Al–Zr pair (neutral atoms, isolated), different orbitals for different spins, lowest state found by scalar-relativistic CCSD(T) (remark: unlike r2SCAN's) -> net number of unpaired electrons at 1.1 Å 1
*CH₃CHCHC → *CH₂CHCHC + *H over Ni(111) by harmonic transition-state theory on RPBE//rev-vdW-DF2 -> log10(k1/s⁻¹), forward step, T = 200 °C 7.0, log10(k1/s⁻¹), forward step, T = 300 °C 8.0, log10(k1/s⁻¹), forward step, T = 400 °C 8.7, log10 of the backward rate constant in site⁻¹ s⁻¹ at 300 °C and unit coverages 7.0
GaN (F4̄3m, No. 216), (111) CTB, twin related by rotation about the plane normal, not by reflection by HSE06 on r2SCAN geometries (remark: not checked against measurements) -> fault energy per unit area -35.9 mJ/m²
surface reaction Ir(CH₂CCH₂)(CO)₃_ads → Ir(CO)₃_ads + CH₂CCH₂_ads over Ir(211) by rev-vdW-DF2 (remark: this method puts whole depositions too far uphill) -> reaction energy relative to isolated adsorbed species, without coadsorbate interactions -1.22 eV
free-standing pristine monolayer InSe by r2SCAN+rVV10 -> in-plane lattice constant 4.010 Å
α-PbO₂-structured TiO₂ with 2 Ti replaced by Sc and 2 O replaced by F in a cell of 8 formula units, most stable ordering identified (P1̄), optimized at zero stress by r2SCAN+rVV10 (remark: not checked against measurements; the α-PbO2-type cell's phonons weren't tested) -> mean titanium–ligand distance 1.929 Å, Ti-site ECoN 5.4, mean scandium–ligand distance 2.092 Å, Sc-site ECoN 5.9
CO adsorbate on the Ni/Si-terminated NiSi(111) slab with a pre-existing Si adlayer of 5.2 atoms nm⁻², lateral cell area: 1.16 nm² by r2SCAN+rVV10//rev-vdW-DF2 (remark: the same calculation in rev-vdW-DF2 missed its lab check on clean surfaces) -> surface binding energy of the adsorbate, Eb (negative if bound) -1.06 eV, change in E_ads with respect to the pristine surface (positive = less strongly bound) 0.02 eV
phosphosilicate glass (PSG) with P:Si = 1:8 (Si₃₂P₄O₇₄ model), reaction P=O + NH3 → P(NH2)-OH of one molecule with one P=O bond, at one representative 1.46 Å bond, attacked P with P–O bond lengths of 1.46, 1.55, 1.57 and 1.58 Å, double-bonded O bound to 1 P by r2SCAN+rVV10 (remark: not checked against measurements; the glass is a bond-switching model; other bonds change too) -> E(pre-reaction complex) − E(empty glass) − E(free molecule) -0.15 eV